Compound & Symmetry & Theory & Cell volume per atom [Å³/atom] \\
\hline
Tl2Cu2HfSe4 & No. 12 & r²SCAN+rVV10 & 22.7 \\
CsFe3O4 & I-42d & r²SCAN+U & 21.3 \\
Cd2Pt2O7 & No. 227 & r²SCAN & 11.8 \\
ZnBeSe2 & No. 122 & HSE06 & 20.0 \\